First-principles data

Compound  System  Method  Remark  Result
a-InGaZnO4  O atom (bonded to 1 Ga and 2 Zn; 3.92 Å from the defect) at an O vacancy (charge +2; the missing O was bonded to 1 In, 1 Ga and 2 Zn; nearest metals Zn at 1.9 Å, Ga at 2.1 Å, Zn at 2.5 Å, In at 3.0 Å and Ga at 3.1 Å)  r2SCAN meta-GGA  such values missed their lab check; a learned potential made the glass  quadrupole coupling C_Q of ¹⁷O 5.49 MHz; field-gradient asymmetry η 0.07
OH-covered amorphous SiO2 (4.1 nm⁻²)  etch step (*O)2SiF2 + HCl(g) + H2O(g) → (*O)SiClF2 + *OH + H2O(g) (HCl breaking the Si-O back bond, with H2O as the proton's relay; once the site has reacted with 1 HF), bonded neighbors of one Si in the initial state: F (1.57 Å), F (1.58 Å), O (1.59 Å), O (1.61 Å), lateral cell area 1.45 nm²  ωB97M-V//r²SCAN+rVV10 with a CCSD(T) cluster correction  not checked against measurements; one patch of a glass that a learned potential made; one site of one small amorphous model; the surface is metastable, as it has a lower form  co-adsorption energy of both molecules before reaction (negative if bound) -0.97 eV; reaction energy (from the separated reactants to the separated products) 0.09 eV; reaction energy (from the separated reactants to the adsorbed products, before desorption) -0.38 eV; desorption energy of the gaseous product 0.47 eV
polar orthorhombic (Pca21) Hf0.5Zr0.5O2 with Be on 3.12% of the cation sites and compensating vacancies on 1.56% of the O sites  (001) epitaxial film, +2% biaxial strain, alloy modeled by one Zr16Hf15BeO63 SQS  r²SCAN+rVV10  -  mean Born effective charge of Be 1.93 e; mean Born effective charge of Hf 5.21 e; mean Born effective charge of Zr 5.28 e; mean Born effective charge of O -2.61 e
gaseous AlHCl2  name: dichlorohydridoaluminium  PBE0-D3(BJ)//ωB97X-D3(BJ)  not checked against measurements  adiabatic electron affinity 1.05 eV; anion vertical detachment energy 2.11 eV